When monoclinic SnNiAc2O6 (P21/c, monoclinic) is calculated with r²SCAN+U, the cell volume per atom is 13.5 Å3/atom.
We ran DFT-r2SCAN on Ba3Ag2Zn (Pnma) and found that its cell volume per atom is 36.8 Å3/atom.
When ScZr12Al3 (P4/mmm) is calculated with DFT-r2SCAN, the cell volume per atom is 21.6 Å3/atom.
We ran DFT-r2SCAN on tetragonal Pd8Si (I4/mmm, tetragonal) and found that its cell volume per atom is 14.5 Å3/atom.
We ran DFT-r2SCAN on Ti6Pd5Sn (Immm) and found that its cell volume per atom is 16.1 Å3/atom.
We ran DFT-r2SCAN on orthorhombic Cu2IrNi5 (Immm, orthorhombic) and found that its cell volume per atom is 11.3 Å3/atom.
We ran DFT-r2SCAN on orthorhombic PdZnP2O7 (Imma, orthorhombic) and found that its cell volume per atom is 11.0 Å3/atom.
We ran DFT-r2SCAN on tetragonal SnIn2Ag (P4/mmm, tetragonal) and found that its cell volume per atom is 23.6 Å3/atom.